The reaction [C6H5O3P]H* + Hf(NMe2)4 → [C6H5O3P]Hf(NMe2)3* + HNMe2 (Hf(NMe2)4 = tetrakis(dimethylamido)hafnium) at a full inhibitor layer of phenylphosphonic acid (bound by PhPO3H2 + OH* → PC6H5O3* + H* + H2O; 3.3 per nm²) on a-HfO₂ with a surface OH coverage of 6.7 per nm² (simulation cell cross-section 1.19 nm²) was studied in optB88-vdW//r2SCAN+rVV10 (remark: not checked against measurements; one patch of a glass that a learned potential made), where its reaction energy to the adsorbed products, relative to the separated reactants equals -0.93 eV.
The reaction O-H* + Ru(tmm)(CO)3 → O-Ru(CO)3(tmm·H)* (Ru(tmm)(CO)3 = tricarbonyl(trimethylenemethane)ruthenium) at a full inhibitor layer of (dimethylamino)dimethyl(3,3,3-trifluoropropyl)silane (bound by SiMe2(C2H4CF3)(NMe2) + H* → SiC5H10F3* + C2H7N; 2.1 per nm²) on a-SiO₂ with a surface OH coverage of 4.1 per nm² (simulation cell cross-section 1.45 nm²) was studied in r2SCAN+rVV10 (remark: not checked against measurements; one patch of a glass that a learned potential made; the slab has a lower form), where its reaction energy to the adsorbed products, relative to the separated reactants equals 0.04 eV.
The reaction N-H* + Hf(NEtMe)4 → N-Hf(NEtMe)3* + HNEtMe (Hf(NEtMe)4 = tetrakis(ethylmethylamido)hafnium) on NH-covered TiN(111) with one group on every site that the next nitrogen layer would occupy (simulation cell cross-section 1.47 nm²) was studied in rev-vdW-DF2//r2SCAN+rVV10 (remark: not checked against measurements), where its E(separated products) − E(separated reactants) equals -1.30 eV.